Computed values

1. Ga0.15Sb0.1Te0.67Se0.08 glass: r²SCAN with HSE06's shift (remark: a learned potential made the glass) refractive index at 1550 nm 4.338